First-principles data

Task: estimate the DFT-r2SCAN result for the (001) surface of ThCo2Sn2 (space group P4/nmm) (ending in half a plane of Sn over Co).
Answer: work function φ 4.35 eV

Task: estimate the r²SCAN+rVV10 result for the (100) facet of Ta2PtSe7 (space group C2/m) (terminated by Se over Se and Se).
Answer: cleavage energy Ecl 23.7 meV/Å² and mean of the two principal surface stresses (tension positive) 0.0 N/m

Q: What does r²SCAN+rVV10 with HSE06 band edges give for a sulfur-on-molybdenum antisite defect in ordered W0.5Mo0.5S2 (space group Cmm2)?
A: The ZPL energy for hole capture by the -1 charge state is 0.78 eV, the relaxation energy for hole capture in charge state -1 is 0.10 eV, the mean phonon energy of the q → q + 1 hole-capture transition with q = -1 is 21 meV, the ΔEb (classical, nonradiative hole capture, q = -1) is 1.19 eV, the PL peak position for radiative hole capture by the -1 charge state is 0.68 eV and the luminescence band width at 300 K for capture of a hole by the defect with charge -1 is 0.17 eV.

Task: estimate the r²SCAN with HSE06 band edges result for carbon at the oxygen position in ZnGa3ON3 (space group P1) (1a site at x = 0.16, y = 0.83, z = 0.45, in equilibrium with the competing phases the host would decompose into) (remark: further charges may be stable).
Answer: formation energy (charge +2, Fermi level at VBM) 4.63 eV, formation energy (charge -1, Fermi level at VBM) 5.15 eV and formation energy (charge -2, Fermi level at VBM) 7.21 eV

Q: What does r²SCAN+rVV10 give for Na2ZrCl6 (space group R-3)?
A: The exfoliation energy (E_exf) is 9.7 meV/Å², the E_exfoliation is 43 meV atom⁻¹, the depth of the monolayer valence band maximum below the vacuum level is 8.56 eV, the electron affinity of the monolayer is 4.26 eV and the layer height h from lowest to highest nucleus is 2.84 Å.

Task: estimate the DFT-r2SCAN result for the (100) facet of HoCu4Cd (space group F-43m) (terminated by half a plane of Cu over Cd and, on the other side, terminated by half a plane of Cu over Ho).
Answer: average surface energy of the two slab faces 1.59 J/m² and average of the principal surface stresses (mean of both faces, tension positive) 1.3 N/m

Task: estimate the DFT-HSE06 result for Si on Ga's site in Ga4Sb3As (space group P-43m).
Answer: charge-state transition level (+/0) referenced to the VBM 0.47 eV and charge-state transition level (+/0) under the CBM 0.00 eV

Q: What does r²SCAN with HSE06 band edges give for lanthanum at the strontium position in cubic double perovskite Sr2AlNbO6 (optimal growth conditions for forming the defect) (remark: further charges may be stable)?
A: The defect formation energy E^f for a mid-gap Fermi level is -1.27 eV.

Q: What does r²SCAN with HSE06 band edges give for S on Sb's site in CoSbS3 (space group Pnma) (in the growth that favours it most) (remark: further charges may be stable)?
A: The formation energy (charge -1, Fermi level at VBM) is 1.89 eV.

Task: estimate the r²SCAN with HSE06 band edges result for Ca on Zn's site in SrCaZnP2 (space group Cmc21) (in the growth that favours it most).
Answer: formation energy (charge 0, Fermi level at VBM) 0.88 eV

Q: What does r²SCAN+rVV10 give for the (131) surface of YSc2In3Te6 (space group C2/m) (ending in 2 Te over YSc2In3Te2)?
A: The mean of the two principal surface stresses (tension positive) is 0.3 N/m.

Task: estimate the r²SCAN+rVV10 result for the (100) facet of InGa2Cl7 (space group Pna21) (terminated by Cl over Cl, Cl and InGa, from the bulk band edges).
Answer: ionization energy 6.95 eV

Task: estimate the r²SCAN+rVV10 result for PuHICl (space group R3m).
Answer: strain ε of the layer when freed from the bulk 0.0 %, interlayer spacing in the crystal 7.08 Å and minimum interatomic separation between neighbouring layers 3.93 Å

Q: What does r²SCAN+rVV10 with HSE06 band edges give for Ni on Mg's site in MgCd2ZnSe4 (space group I-4) (in the growth that favours it most)?
A: The formation energy (charge +2, Fermi level at VBM) is 0.80 eV, the formation energy (charge +1, Fermi level at VBM) is 0.11 eV, the formation energy (charge 0, Fermi level at VBM) is 0.54 eV, the formation energy (charge -1, Fermi level at VBM) is 2.57 eV and the formation energy (charge -2, Fermi level at VBM) is 5.79 eV.

Q: What does DD-RSH-CAM give for an interstitial tungsten atom in tetragonal PbTiO3 (space group P4mm)?
A: The charge-state transition level (+/0) referenced to the VBM is 2.66 eV and the charge-state transition level (+/0) under the CBM is 1.19 eV.

Q: What does DFT-r2SCAN give for the (21-30) surface of Y4GeN3 (space group P63/mmc) (ending in Ge (out of Y2GeN2) over 2 Y (out of Y4N2), 2 N (out of Y2GeN2), Y2Ge (out of Y2GeN2), Y2N2 (out of Y4N2), Y2N2 (out of Y2GeN2) and Y2GeN2)?
A: The surface energy per unit area is 1.47 J/m².

Task: estimate the DFT-r2SCAN result for Nb3MoO8 (space group Cm).
Answer: atomic volume 13.3 Å³ per atom

Q: What does DFT-r2SCAN give for the (10-11) facet of T2-MgAl2C2 (terminated by Al over C, from the bulk band edges)?
A: The CBM depth below vacuum is 1.54 eV.

Q: What does r²SCAN with HSE06 band edges give for arsenic at the sulfur position in LaAg3P2S8 (space group C2/c) (Wyck. 8f, x/a = 0.13, y/b = 0.05, z/c = 0.02)?
A: The no. of unpaired electrons for defect charge +1 is 0.00, the no. of unpaired electrons for defect charge 0 is 1 and the no. of unpaired electrons for defect charge -1 is 0.00.

Q: What does DFT-HSE06 give for sulfur at the nitrogen position in Tb3ONSe2 (space group C2/m) (remark: 4f levels left out)?
A: The charge-state transition level (+/0) referenced to the VBM is 2.88 eV and the charge-state transition level (+/0) under the CBM is 0.06 eV.

Task: estimate the DFT-r2SCAN result for the (0001) surface of EuC6 (space group P63/mmc) (ending in Eu over 6 C).
Answer: work function φ 2.88 eV

Task: estimate the PBE0 result for N on O's site next to Sn on Hf's site in monoclinic HfO2 (space group P21/c) (remark: some electrons of N_O–Sn_Hf(-3) may be the host's own).
Answer: charge-state transition level (-/3-) referenced to the VBM 5.44 eV

Task: estimate the r²SCAN+rVV10 with HSE06 band edges result for a sulfur-on-germanium antisite defect in GeS2 (space group P42/nmc) (optimal growth conditions for forming the defect).
Answer: defect formation energy E^f for a mid-gap Fermi level 2.44 eV

Q: What does r²SCAN with HSE06 band edges give for a vacant oxygen site in YAlTeO6 (space group P-31c) (optimal growth conditions for forming the defect) (remark: further charges may be stable)?
A: The defect formation energy E^f for a mid-gap Fermi level is 2.09 eV.